| Crystal | Symmetry | Theory | Result |
|---|---|---|---|
| cubic YAg3 | Pm-3n | r2SCAN meta-GGA | mean Bader basin volume V_Bader of Y 15.1 Å3; mean Bader basin volume V_Bader of Ag 21.7 Å3 |
| monoclinic Fe2Co3Ni2 | C2/m | r2SCAN with spin–orbit coupling | magnetocrystalline anisotropy coefficient 0.98 MJ/m³; magnetic anisotropy ΔE 0.068 meV per magnetic atom; μ₀H_K 1.3 T; dimensionless magnetic hardness (κ) 0.59; theoretical maximum energy product 703 kJ/m³; spin magnetisation 1.88 T |